Computed values

At the HSE06 on r2SCAN+rVV10 geometries level, scandium- and hydrogen-doped Hf$_{0.5}$Zr$_{0.5}$O$_{2}$ in the nonpolar Pbcn o-phase (3.12% of cation sites and 1.56% of anion sites, respectively) (no applied stress, one SQS realization with cell contents Zr$_{16}$Hf$_{15}$ScO$_{63}$H) (remark: not checked against measurements) shows a theoretical electronic band gap (counting any defect levels) of 6.04 eV.

At the HSE06 on r2SCAN+rVV10 geometries level, polar orthorhombic (Pca21) HfO$_{2}$ with Y on 6.25% of the cation sites and V on 6.25% of the cation sites (zero stress, single Hf$_{28}$Y$_{2}$V$_{2}$O$_{64}$ SQS, homogeneous polarization switching via Pbcm, O ions crossing the cation planes) shows a theoretical electronic band gap (at the transition state) of 3.15 eV.